Calculated properties

Tb4CuAl12 (Im-3m, No. 229) was studied in r²SCAN, where its bulk modulus B0 equals 84 GPa.

CsAgCuVTe4 (Pna2_1, No. 33) was studied in r2SCAN+rVV10, where its bulk modulus B0 equals 20 GPa.

Within r²SCAN, SnNb3O8 (Pmmm, No. 47) is found to have a bulk modulus B0 of 235 GPa.

Within r²SCAN, Ca2AlO4 (I4/mmm, No. 139) is found to have a bulk modulus B0 of 144 GPa.